DFT results

Formula  Space group  Theory  Bulk modulus [GPa]
Ti-In-Bi compound Ti4InBi  #65  r2SCAN  101